{"compound": "reaction of adsorbed WBr₅ with adsorbed AlH₃ to form adsorbed AlH₃Br and WBr₄ on W(110)", "method": "r2SCAN+rVV10//rev-vdW-DF2", "remark": "this method puts whole depositions too far uphill", "reaction energy with each species adsorbed separately [eV]": -0.98}
{"compound": "reaction Ru(CH3C(CH)C(CH2)CH3)(CO)3* → Ru(CO)3* + CH3C(CH)C(CH2)CH3* on Ru/Si-terminated CsCl-type RuSi(110)", "method": "RPBE//rev-vdW-DF2", "remark": "this method puts whole depositions too far uphill", "reaction energy with each species adsorbed separately [eV]": -0.46}
{"compound": "Si dangling bond back-bonded to one Ge, one O and one Si near the interface of HfO₂/SiO₂ on Si₀.₇₅Ge₀.₂₅(001) pseudomorphically strained to Si", "system": "0.6 Å into the Si0.75Ge0.25 from interface 1, the upper (001) face of Si0.75Ge0.25 against SiO2, Fermi level at the VBM of Si0.75Ge0.25, against H2 molecules", "method": "r2SCAN meta-GGA", "remark": "one site in one model; not checked against measurements", "defect formation energy from the H-passivated site, charge state +1 [eV]": 1.21, "defect formation energy from the H-passivated site, charge state 0 [eV]": 1.21, "defect formation energy from the H-passivated site, charge state -1 [eV]": 2.09}
{"compound": "Te-doped anatase TiO₂ (2 Te replacing Ti per 8 f.u.)", "system": "one SQS realization, zero-stress geometry, s.g. P-1", "method": "DFT (PBEsol)", "remark": "not checked against measurements", "lowest zone-center optical phonon frequency of the 24-atom cell without LO-TO splitting [cm^-1]": 56, "highest Γ-point optical phonon frequency (24-atom cell, without LO-TO splitting) [cm^-1]": 828}
{"compound": "bare CoSi2(111), ending in a Si-Co-Si trilayer", "system": "Si atom (in Cl2Si; bonded to 2 Cl, and to Co of the surface) of reacted SiCl4 (split into Cl2Si (on Co) and 2 × Cl (on Co and Si)), coverage 0.91 per nm²", "method": "r2SCAN+rVV10", "remark": "other products may be lower", "bond distance R(Si–Cl) [Å]": 2.05, "Si–Co bond length to the surface [Å]": 2.12, "vertical position with respect to the top non-H surface atom prior to adsorption [Å]": 1.7}
{"compound": "P-3m1 Pt2Al3(01-12) with one adsorbed N atom per cell", "system": "surface unit cell of area 151 Å²", "method": "r2SCAN meta-GGA", "remark": "not checked against measurements", "fraction of reflected electrons with conserved in-plane wavevector": 0.68, "electron interband reflection coefficient": 0.51}
{"compound": "gaseous SeF6", "system": "name: selenium hexafluoride", "method": "ωB97M-V//ωB97X-D3(BJ)", "remark": "unsure, as CCSD(T) disagrees", "adiabatic EA [eV]": 3.36}
{"compound": "electron ionization of gaseous BH(CO) with neutral loss of BH to leave CO⁺ and 2 free electrons", "method": "r2SCAN-D4//ωB97X-D3(BJ)", "remark": "not checked against measurements", "0 K thermochemical threshold energy [eV]": 16.67}
{"compound": "P21/c Hf₀.₅Zr₀.₅O₂ with 6.25% of the cations replaced by Be, charge-balanced by O vacancies at 3.12% site concentration", "system": "zero external stress, random alloy modelled by one Hf₁₅Zr₁₅Be₂O₆₂ SQS", "method": "DFT-LDA", "mean static dielectric constant at fixed strain": 17.0, "ε_min^S (static, smallest principal value)": 14.6, "intermediate principal component of the static permittivity tensor (clamped)": 17.6, "highest principal component of the static clamped-strain permittivity": 18.9}
{"compound": "WCl5 adsorbed on TiN(111), with a full layer of O in the places of the next N", "system": "coverage 1.08 per nm², reacted: split into WCl4 (unbound) and Cl (on Ti), 1 W-Cl bond opened", "method": "vdW-DF2", "remark": "not checked against measurements; an idealized termination; other products may be lower", "energy of reactive adsorption from the gas phase, negative for exothermic adsorption [eV]": -1.72}
{"compound": "m-phase HfO₂ (P21/c) containing lutetium at 12.5% and niobium at 12.5% of all cations", "system": "zero external stress, random alloy modelled by one Hf₂₄Lu₄Nb₄O₆₄ SQS", "method": "r2SCAN+rVV10", "remark": "not checked against measurements", "ΔE relative to the polar Pca2_1 phase [meV per formula unit]": -30.3}
{"compound": "In–O bond cleavage in In(OH)₂(H₂O)-OIn(OH)₂(H₂O) (a cluster model of In₂O₃) by H₂SO₄ in aqueous solution", "system": "with 3 extra waters treated explicitly, 1 mol L⁻¹ preassembled etchant, metal first coordinates the incoming group", "method": "LC-ωPBE-D3(BJ)/SMD//B3LYP-D4", "remark": "this method missed its lab check; includes the metal's uptake of water; the metal may hold too few waters; forms with a further bridge, which can be much lower, were left out", "Gibbs free energy change from the separated reactants to the product complex at 25 °C [kJ mol⁻¹]": -104.6}
{"compound": "low-cristobalite SiO₂(101) (single-silanol coverage: 4.9 nm⁻²)", "system": "band of the Si-O stretch of O bonded to Ga and Si (one mode per cell) at the reacting site after the step O-H* + GaMe3 → O-GaMe2* + CH4, computational cell 1.6 nm² in area", "method": "DFT (PBEsol)", "remark": "not checked against measurements; the product may have lower forms; rough, from few k-points", "total in-plane IR intensity per cell (both components added) [km/mol]": 150}
{"compound": "the aqueous equilibrium [NbO(OH)3(H2O)2] + HSO4⁻ + H⁺ ⇌ [Nb(SO4)(OH)3(H2O)2] + H2O", "system": "ligand, in any protonation state: sulfate", "method": "ωB97M-V/SMD//B3LYP-D4 with 12 explicit outer waters plus a DLPNO-CCSD(T) correction found without them", "remark": "not checked against measurements, and ωB97M-V/SMD's mean absolute error on binding constants is 1.8 log units", "logarithm of the equilibrium constant (log_10 K) at 25 °C": 0.7}
{"compound": "the gas-phase abstraction Ta(CH3)3Cl2 + SiH3 → Ta(CH3)3Cl + SiH3Cl", "method": "ωB97X-D3(BJ)", "S(products) − S(reactants) at 298 K and 1 bar [J/(mol K)]": 30.9, "zero-point energy correction to the reaction enthalpy [kJ mol⁻¹]": 2.1}
{"compound": "interstitial F at the metastable form of the coincidence interface of RuAl(110) with O-terminated α-quartz SiO2(0001)", "system": "areal solute density 1/1.26 nm⁻², commensurate 10:6 surface cells, θ = 0°, ε(SiO₂) = 1.1%, -1%", "method": "DFT (PBEsol)", "remark": "the same calculation in r2SCAN missed its lab check; an idealized interface, with no sites tried inside the SiO2; the partner has distorted; the clean interface may be only metastable; the interface was relaxed in a higher electronic state; the conductor would break within itself first; the fracture surfaces are metastable; the bare oxygen-rich face may have a lower form", "Rice-Wang change in cleavage work per impurity atom (negative when embrittling), impurity left on the RuAl side of the cleaved interface [eV]": -0.77}